Computed values

Within r2SCAN meta-GGA, K at the Σ7 (321)[-111] symmetric tilt grain boundary in fcc Au (substituting for Au 3.7 Å from the boundary plane, one solute atom per 0.95 nm²) (remark: this method missed its lab check) is found to have a dopant or impurity segregation energy, bulk Au substitutional site as zero (negative if trapped) of -0.46 eV.

Within PBEsol on r2SCAN geometries, one impact of a neutral 25 eV Ar atom on Cl-terminated Si0.5Ge0.5(100)-(2×1) (one Cl per dimer atom) (incident along the normal, aimed at a point 0.1 Å from the middle of the widest gap between the top atoms, on a line that passes 1.85 Å from Ge 1.2 Å below the top and 0.23 Å from Ge 2.5 Å below the top, slab at 0 K) (remark: not checked against measurements; one trajectory, not a mean) is found to have a residual energy change ΔE (relaxed slab and departed species at rest minus unperturbed slab and free projectile) of 5.57 eV.

Within PBEsol (partly with r2SCAN force constants) + T-matrix and Boltzmann transport, ruthenium replacing aluminum (Ru(Al)) in aluminum nitride (AlN) (defects of charge +1, no scattering by free electrons or holes, mean over crystal directions) (remark: the same calculation in r2SCAN missed its lab check on dopants that give free carriers; the defect's scattering is probably a little low; from a small supercell, whose images affect the defect strongly) is found to have a defect density required to reduce the lattice thermal conductivity by 10% at 300 K of 2.7e+18 cm^-3 and a defect density required to reduce the lattice thermal conductivity by 50% at 300 K of 4.9e+19 cm^-3.

Within HSE06 on r2SCAN+rVV10 geometries, an unsupported (110) nanosheet comprising 6 cationic layers of t-HfO2 (P42/nmc) (hkl in the 3.6 × 3.6 × 5.2 Å cell setting, NH-for-O substitution at 1 per 26 Å² on each face) (remark: not checked against measurements; the film left that phase as it relaxed, and what it became depends on the search; sensitive to the arrangement of H; the k-mesh can miss a band edge) is found to have a mean IE of the two faces of 6.29 eV, an average electron affinity (EA) of the top and bottom surfaces of 1.96 eV and a calculated electronic band gap (counting any surface states) of 4.3 eV.

Within r2SCAN meta-GGA, the 96 O atoms in low-density amorphous structure of InGaZnO4 at 5.53 grams per cubic centimetre (quenched sample no. 4, free of defects) (remark: not checked against measurements; a learned potential made the glass) is found to have a site-averaged O 1s binding energy shift ΔEB neglecting final-state effects for the 5 atoms with a first coordination shell of 3 In, relative to the overall O average of -0.49 eV, an initial-state O 1s BE shift vs. the overall O mean, averaged over the 3 atoms with 3 In and 1 Zn nearest neighbors of 0.09 eV, an initial-state O 1s BE shift vs. the overall O mean, averaged over the 10 atoms with 1 In and 2 Ga nearest neighbors of 0.36 eV, an average O 1s binding energy of the 15 atoms bound to 1 In, 1 Ga and 1 Zn relative to that of all O atoms (initial-state approximation) of -0.23 eV and an average O 1s binding energy of the 9 atoms bound to 1 In, 1 Ga and 2 Zn relative to that of all O atoms (initial-state approximation) of 0.07 eV.

the reaction SiH3Cl* → SiH2Cl* + H* on Si-terminated tetragonal MoSi2(112) precovered with 14.5 F per nm² (1.24 nm² cell) was studied in harmonic transition-state theory on RPBE//rev-vdW-DF2 (remark: the layer has a lower arrangement that the search missed; the surface itself rearranges; the layer rearranges into a higher form than its reference, and a lower one may exist; may include a further rebuilding of the surface), where its log10 of the reactive uptake coefficient at 300 °C, excluding site blocking by the layer equals -22.2.

Within PBEsol on r2SCAN geometries, the recoil ejection of OH from the surface of 4H-SiC(0001), with one OH on each top Si atom (whole OH group kicked along the outward surface normal, 1 O–Si bond to the surface, group's O atom 0.41 Å below the topmost atom, 0.98 nm² cell, 0 K) (remark: not checked against measurements) is found to have an E_removal (neutral OH to infinite separation, unrelaxed) of 6.08 eV.

An O atom (bonded to 2 In, 1 Ga and 1 Zn; to 2 In and 1 Ga without the defect; 2.76 Å from the defect) at an O vacancy holding one H (charge +1; as H on metal; the missing O was bonded to 1 In, 1 Ga and 2 Zn; nearest metals Zn at 1.8 Å, Zn at 2.1 Å, In at 2.5 Å, Ga at 2.9 Å and Zn at 3.4 Å) in amorphous In-Ga-Zn-O (In:Ga:Zn = 4:2:3) was studied in HSE06 on r2SCAN geometries (remark: such values missed their lab check; a learned potential made the glass), where its nuclear quadrupole coupling constant C_Q of ¹⁷O equals -3.29 MHz.